{"formula": "trigonal Li₃TbBi₂", "sg": "#164", "xc": "r2SCAN meta-GGA", "interband onset [eV]": 1.03, "sunlight absorbed by an opaque piece [%]": 56, "daylight through a 10 nm film [%]": 31, "width of hyperbolic range [eV]": 0.00, "mean interband ε2 from 800 to 2500 nm": 3.5}
{"formula": "tetragonal Ag₃PO₄", "sg": "#121", "xc": "r2SCAN meta-GGA", "electron density of states mass [m_e]": 0.40, "effective density of conduction states at 300 K [per cm³]": 6.3e+18, "hole mass [m_e]": 1.7, "hole density of states mass [m_e]": 4.4, "effective density of valence states at 300 K [per cm³]": 2.3e+20, "distance to the next valence band [eV]": 0.39}